First-principles data

When the Ir(c-CCHCHCHCH)(C2H4)2 adsorbate on the (100) facet of Ir is calculated with rev-vdW-DF2 (remark: this method missed its lab check; an adsorbate's ring lies on the surface, and has nearly left its metal), the E_form (ref. Ir(s), CH4(g), H2(g)) is 6.35 eV.